Computed values

r2SCAN+rVV10 predicts that hydroxylated monoclinic HfO2(-111) with 2.3 terminal and 2.3 bridging OH per nm², after adsorption of 0.8 HCl per nm² (A = 1.31 nm² per surface cell) (remark: from a provisional projection) has a mean Cl-Hf ICOHP (added Cl bonded to 1 Hf) of -4.36 eV and a mean Cl-Hf bond order ICOBI (added Cl bonded to 1 Hf) of 0.71.